r2SCAN predicts that Ga₂Al₂B₃As₇ (R3m) (-1.5% equibiaxial strain in (0001)) has an E(ε) − E(0) of 5.440 meV per atom and an average of the two in-plane principal stresses (tension taken as positive) of -3.146 GPa.
GW (G₀W₀@r2SCAN) predicts that ZnHgSSe (P3m1) has a calculated band gap of 1.17 eV.
MS-B86bl predicts that Sc₂O (P6₃mc) has an atomic volume of 16.0 Å³ per atom.
PET-OMat-S (machine-learned potential) predicts that NpNi₂Pb₂ (I4/mmm) has an atomic volume of 21.6 Å³ per atom.